First-principles data

PdAu4In (#12), (100) slab, 8.7 Å thick layer; GGA-PBEsol; calculated band gap Eg: 0.00 eV
HfPt4S4Se6 (#8), 2D form, 2 monolayers; EV93; calculated band gap Eg: 0.66 eV